When a (001)-oriented Zr₂TcIn surface (space group P4/mmm, tetragonal) is calculated with RPBE (remark: on the Zr side of (001), next to Tc and Zr), the dissociation barrier of adsorbed N₂ (RPBE) is 0.29 eV and the E_ads(dissociated N₂, adjacent fragments, RPBE) is -4.73 eV. When a (101̄4)-oriented ErNiP surface (space group P6₃/mmc, hexagonal) is calculated with RPBE (remark: on (10−14), next to Er, Ni and P), the dissociation barrier of adsorbed N₂ (RPBE) is 2.01 eV, the dissociative adsorption barrier of gas-phase N₂ (RPBE) is 1.39 eV, the E_ads(dissociated N₂, adjacent fragments, RPBE) is -0.48 eV and the RPBE energy of the N₂ dissociation transition state relative to the gas-phase molecule and clean surface is 1.39 eV.